{"formula": "tetragonal Ti2FePd", "sg": "P4/mmm", "xc": "r2SCAN", "maximum magnon velocity v_max [km/s]": 36}
{"formula": "tetragonal FeCuAl2", "sg": "P4/mmm", "xc": "r2SCAN", "remark": "The state that began with all its spins parallel has moments of quite other sizes, and lies 88 meV per spin above this order in r2SCAN, which is far less than in the model. So its spins don't follow the model, and none of these values can be relied on", "maximum magnon velocity v_max [km/s]": 170}
{"formula": "monoclinic Ca2MnN2", "sg": "C2/m", "xc": "r2SCAN", "maximum magnon velocity v_max [km/s]": 36}